Simulation summary

tetragonal Mg4GaSn3 [P4/mmm, tetragonal], neutral point defect Ga_Mg (13-fold site), 32-atom cell, μi = μi(pure element) by PET-MAD-S 1.6 (machine-learned potential) → E_form 0.56 eV
monoclinic InAl7As7Sb [Cm, monoclinic], neutral point defect V_As (site 3 of 7), 48-atom cell, μi = μi(pure element) by PET-OMat-S (machine-learned potential) → E_form 3.77 eV
tetragonal ScZrRh6 [P4/mmm, tetragonal], neutral point defect V_Rh (site 2 of 2), 32-atom cell, μi = μi(pure element) by PET-OMat-S (machine-learned potential) → E_form 1.84 eV
rhombohedral Ba2GaAl [R3m, rhombohedral], neutral point defect V_Ga, 28-atom cell, μi = μi(pure element) by r2SCAN → E_form 2.35 eV
ZnInNO [Pca21], neutral In-on-Zn antisite, 32-atom cell, from the pure elements by PBEsol → E_form 0.54 eV
Ti5NbC3N3 [P3m1], neutral Ti-on-Nb antisite, 48-atom cell, from the pure elements by r2SCAN+D3(BJ) → E_form -1.32 eV
rhombohedral Ge11Si [R3, rhombohedral], neutral point defect V_Ge (site 3 of 7), 48-atom supercell, Si-rich conditions by SG4 (remark: doubtful: it includes the strain energy of another functional's geometry) → E_form 2.46 eV
monoclinic Pt2S2SeTe [Cm, monoclinic], neutral point defect Se_Te (site 2 of 2), 36-atom cell, μi = μi(pure element) by rev-vdW-DF2 (remark: doubtful: it includes the strain energy of another functional's geometry) → E_form -0.31 eV